Calculated properties

1. SrScCuSeTe2 (Cmcm), (110) surface, 11.9 Å film: optB86b-vdW calculated smallest direct gap 0.906 eV
2. Cd6SSe4Te (C2): HSE06 hybrid DFT calculated smallest direct gap 1.462 eV